Calculated properties

TiTe₅ [Cmcm, orthorhombic], scheme: MBD-FI, parts: layers
functional: HSE06 without dispersion (on r2SCAN+rVV10's structures)
exfoliation energy in HSE06 without a dispersion term: 0.0 meV/Å²

SrNb₄O₆ [P4/mmm, tetragonal]
functional: r²SCAN
density: 6.52 g/cm³
energy above competing phases: 12 meV/atom
cohesive energy: 6.69 eV/atom
states at Fermi level: 0.21 per eV per atom

In₂Ta₂NbS₆ [P6̄2m, hexagonal]
functional: r2SCAN+rVV10
formation energy: -1.08 eV/atom

(001)-oriented Ag₂CuFeO₄ surface [C2/m, monoclinic]
functional: r2SCAN+U
surface energy: 0.99 J/m2

SiSe [Cmc21]
functional: r2SCAN+rVV10
density: 3.64 g/cm³
energy above competing phases: 47 meV/atom
cohesive energy: 4.09 eV/atom

(202̄1)-oriented Ti₃SnC₂ MAX phase surface [P6₃/mmc, hexagonal]
functional: r²SCAN
surface energy: 1.94 J/m2

Mg16Co15PbGe16 [I-42m]
functional: r²SCAN
remark: the magnetic order is undecided
net magnetic moment: 0.00 μB/atom

FeB-type YPt [Pnma], (210) surface
functional: RPBE
adsorption energy of H by RPBE: -0.38 eV

chalcopyrite AgGaS₂ [I4̄2d, tetragonal]
functional: DD-RSH-CAM with spin-orbit coupling
calculated band gap: 2.78 eV
measured: band gap = 2.73 eV (chalcopyrite, 300 K)

La₂Ni [Pnma, orthorhombic]
functional: r²SCAN
bulk modulus: 40 GPa

SrGa2S4 [Cccm]
functional: r2SCAN+rVV10
shear modulus: 26 GPa
Young's modulus: 65 GPa

rhombohedral K₂Sn₂O₃
functional: r²SCAN
net magnetic moment: 0.00 μB/atom